Computed values

When tetragonal NbNi2Zn3 [P4/mmm, #123] is calculated with r²SCAN+rVV10, the density of states within about 0.2 eV of the Fermi energy is 0.476 states/eV per atom.
We ran HSE06 on rhombohedral ordered Ga0.8Al0.2P0.2As0.8 [R3m, #160] (-0.75% (0001) biaxial strain) and found that its calculated bandgap is 1.65 eV.